First-principles data

## BaAs3 in C2/m, isolated Sn solute atom
r²SCAN+rVV10 results
remark: it replaces As
enthalpy of dissolution per solute atom at saturation: 0.02 eV
ΔV: 5.6 Å³ per solute atom

## Nb3Cr3N in Fd-3m, isolated As solute atom
r2SCAN meta-GGA results
remark: it replaces Cr
enthalpy of dissolution per solute atom at saturation: 0.35 eV
ΔV: 0.6 Å³ per solute atom